DFT results

When the (11-20) surface of LiSrZnF6 (P312) (7.7 Å film) is calculated with PBEsol, the surface formation energy is 0.42 J m⁻². We ran PBEsol on a Mg$_5$Rh$_4$Pd(110) slab (#123) (thickness t = 4.4 Å) and found that its surface formation energy is 1.54 J m⁻². When a LaRu$_2$GeN(100) slab (#63) (thickness t = 7.9 Å) is calculated with HSEsol (remark: doubtful: it includes the strain energy of another functional's geometry), the surface formation energy is 1.94 J m⁻². We ran HSE06 on a HfZr$_3$CN$_3$(110) slab (#99) (thickness t = 6.9 Å) (remark: doubtful: it includes the strain energy of another functional's geometry) and found that its surface formation energy is 1.55 J m⁻². When the (100) surface of GdScGe (I4/mmm) (8.4 Å film) is calculated with PBEsol, the surface formation energy is 1.35 J m⁻². When the (10-10) surface of Au3Ag3Al2 (P-62m) (12.5 Å film) is calculated with PBEsol, the surface formation energy is 1.24 J m⁻². We ran PET-OMAD-S (machine-learned potential) on a CaCu$_2$Si(10-10) slab (#166) (thickness t = 3.5 Å) and found that its surface formation energy is 1.40 J m⁻². We ran r²SCAN+SOC on a MgScAu$_2$Si$_2$(11-20) slab (#187) (thickness t = 4.2 Å) and found that its surface formation energy is 1.38 J m⁻².